Calculated properties

When R$\bar{3}$m NaScO$_{2}$ (10$\bar{1}$4) deposited on Fd$\bar{3}$m Ge (100) is calculated with r2SCAN+rVV10 with HSE06 band edges, the valence offset (film less substrate) is -3.21 eV and the conduction offset (film less substrate) is 1.91 eV.

When Fm$\bar{3}$m Na$_{2}$S (111) deposited on Fm$\bar{3}$m Na$_{2}$Se (111) is calculated with r2SCAN+rVV10 with HSE06 band edges, the valence offset (film less substrate) is -0.520 eV and the conduction offset (film less substrate) is 0.118 eV.